crystal & space group & method & remark & result \\
\hline
NbMoRh₆ & P6̄m2, No. 187 & SevenNet-0 (machine-learned potential) & without LO-TO splitting & top zone-centre optical mode 189 cm^-1 \\
HgBe3S3Se & P3m1 & DFT (PBE) & - & mean atomic volume 17.7 Å³/atom \\